First-principles data

niobium pentoxide [No. 11] by r2SCAN+rVV10 → E_form -2.9 eV atom⁻¹ [experiment: Nb2O5 (phase not stated): formation enthalpy = -455.2 kcal/mol (298 K, combustion calorimetry)]
wurtzite ZnO [P63mc], holes by r2SCAN + spin-orbit coupling (remark: The undoped crystal's own electrons and holes change the coefficient by 10 μV/K or more up to 10¹⁸ per cm³ at 900 K, and the second set's often at heavier doping and lower temperature too. Those values hang on the gap, and on giving electrons and holes the same relaxation time. r2SCAN usually makes a gap too narrow. HSE06 gives these bands a gap of 2.52 eV) → 900 K Seebeck coefficient when doped to 1e+18 carriers per cubic centimeter 780 μV K⁻¹, 900 K Seebeck coefficient when doped to 1e+19 carriers per cubic centimeter 602 μV K⁻¹, 900 K Seebeck coefficient when doped to 1e+20 carriers per cubic centimeter 405 μV K⁻¹, 900 K Seebeck coefficient when doped to 1e+21 carriers per cubic centimeter 217 μV K⁻¹
Ca5VO6 [No. 12], at 600 K by r2SCAN+U → κL along a in a single 100 nm grain 5.7 W/(m·K), κL along b in a single 100 nm grain 5.3 W/(m·K), c-axis κph within one 100 nm crystallite 5.7 W/(m·K)
Ag2FeAlO4 [P-3m1] by r2SCAN+U and PBEsol+U → high-frequency dielectric constant ε∞ 7.51, lattice contribution to the permittivity ε_latt 5.94, real part of the refractive index 2.74, birefringence 0.212, below-bandgap Fresnel reflectance 0.217, electronic contribution to the polarizability 15.3 Å³ per formula unit
In2(C2O4)(SeO3)2·4H2O [No. 2], electron carriers by HSE06 + spin-orbit coupling (remark: The electrons are so heavy that they may hop rather than move in bands, which the calculation assumes) → 300 K Seebeck coefficient when doped to 1e+18 carriers per cubic centimeter -695 μV K⁻¹, 300 K Seebeck coefficient when doped to 1e+19 carriers per cubic centimeter -497 μV K⁻¹, 300 K Seebeck coefficient when doped to 1e+20 carriers per cubic centimeter -299 μV K⁻¹, 300 K Seebeck coefficient when doped to 1e+21 carriers per cubic centimeter -103 μV K⁻¹
HfSn2F8 [No. 12], electron carriers by HSE06 + spin-orbit coupling → maximum S²σ/τ at room temperature 20 ×10¹⁰ W/(m K² s), maximum S²σ/τ at 600 K 34 ×10¹⁰ W/(m K² s), maximum S²σ/τ at 900 K 43 ×10¹⁰ W/(m K² s)
BaLaON [Pca21] by r²SCAN → averaged Ba self-IFC 98 N/m, averaged La self-IFC 180 N/m, averaged O self-IFC 73 N/m, averaged N self-IFC 108 N/m
MgNi2Sn [Fm-3m] by r²SCAN → rms atomic displacement of magnesium per Cartesian direction at 0 K 0.053 Å, rms atomic displacement of nickel per Cartesian direction at 0 K 0.049 Å, rms atomic displacement of tin per Cartesian direction at 0 K 0.035 Å
SrCa8As6 [No. 148], at 300 K by r2SCAN+rVV10 → κL along a in a single 100 nm grain 1.4 W/(m·K), κL along b in a single 100 nm grain 1.4 W/(m·K), c-axis κph within one 100 nm crystallite 1.8 W/(m·K)
Na4Mn2O5 [No. 70], at 600 K by r2SCAN+U → frequency at 50% cumulative lattice thermal conductivity for 100 nm grains 102 cm^-1, frequency at 90% cumulative lattice thermal conductivity for 100 nm grains 286 cm^-1
SrAu2(SO4)4 [No. 70] by r²SCAN → ν of the strongest IR band 866 cm^-1, intensity of the strongest IR band 4395 km/mol, IR intensity summed over all modes 14666 km/mol, wavenumber of the highest-lying longitudinal polar phonon 1357 cm^-1
Cu3N [Pm-3m] by r²SCAN → averaged Cu self-IFC 142 N/m, averaged N self-IFC 301 N/m
HfV(PO4)3 [No. 161] by r²SCAN (remark: without LO-TO splitting) → ω_max(Γ) 1295 cm^-1
GaTaO4 [C2/m] by r²SCAN → upper limit of the phonon spectrum 1029 cm^-1, highest zone-center longitudinal optical phonon frequency 1029 cm^-1, average phonon frequency 383 cm^-1, Debye temperature from the mean lattice vibrational frequency 735 K, largest phonon DOS gap 76 cm^-1, zero-point energy (ZPE) 71.2 meV per atom
Ag2MgGeS4 [I-4] by r²SCAN → rms atomic displacement of silver per Cartesian direction at 0 K 0.056 Å, rms atomic displacement of magnesium per Cartesian direction at 0 K 0.061 Å, rms atomic displacement of germanium per Cartesian direction at 0 K 0.042 Å, rms atomic displacement of sulfur per Cartesian direction at 0 K 0.055 Å
cubic barium chloride, holes in the valence band by HSE06 + spin-orbit coupling → maximum S²σ/τ at room temperature 50 ×10¹⁰ W/(m K² s), maximum S²σ/τ at 600 K 83 ×10¹⁰ W/(m K² s), maximum S²σ/τ at 900 K 93 ×10¹⁰ W/(m K² s)